Calculated properties

With r²SCAN, we obtain for Ga₂Ni₁₃ in No. 2 a Ni–Ni nearest-neighbor distance of 2.43 angstrom and a shortest Ni–Ga bond length of 2.44 angstrom. With r²SCAN, we obtain for Cr₂B in No. 62 a shortest Cr–B bond length of 2.10 angstrom. Calculations on Ca2LaInN in P4/mmm with r2SCAN+rVV10 yield a shortest Ca–N bond length of 2.48 angstrom, a shortest La–N bond length of 2.52 angstrom and a shortest La–In bond length of 3.51 angstrom. With r²SCAN, we obtain for Sn₇Pd₅ in No. 107 a shortest Pd–Sn bond length of 2.57 angstrom. With r2SCAN+rVV10, we obtain for NaLiHgSe2 in C2/m a shortest Li–Se bond length of 2.50 angstrom, a shortest Hg–Se bond length of 2.54 angstrom and a shortest Na–Se bond length of 2.85 angstrom. With r²SCAN, we obtain for Sn₄Ni₂Co in No. 12 a shortest Co–Sn bond length of 2.51 angstrom and a Ni–Ni nearest-neighbor distance of 2.63 angstrom. With r²SCAN, we obtain for ZrCoGe2 in P4/nmm a shortest Co–Ge bond length of 2.36 angstrom, a Ge–Ge nearest-neighbor distance of 2.68 angstrom and a shortest Zr–Ge bond length of 2.83 angstrom. Calculations on C₈H₁₁Cl₂NPtSe in No. 2 with r2SCAN+rVV10 yield a shortest N–H bond length of 1.02 angstrom, a shortest H–C bond length of 1.08 angstrom, a C–C nearest-neighbor distance of 1.39 angstrom, a shortest C–Se bond length of 1.94 angstrom, a shortest N–Pt bond length of 2.04 angstrom and a shortest Pt–Cl bond length of 2.32 angstrom.